Simulation summary

crystal & case & functional & TS bond length of the new H-C bond [Å] & TS bond length of the new Sn-O bond [Å] & TS bond length of the scissile O-H bond [Å] & TS bond length of the scissile Sn-C bond [Å] & saddle-point imaginary-mode frequency (lower bound) [cm⁻¹] \\
\hline
α-cristobalite SiO2(101) slab with 4.9 single Si–OH groups per square nanometer of surface & reaction O-SnMe3* + H2O → O-SnMe2(OH)* + CH4 (co-reactant's ligand exchange; following O-H* + SnMe4 → O-SnMe3* + CH4; the grafted Sn is bonded to one O of the surface), in-plane supercell area of 1.63 nm² & r2SCAN+rVV10 & 1.48 & 2.18 & 1.17 & 2.48 & 1160 \\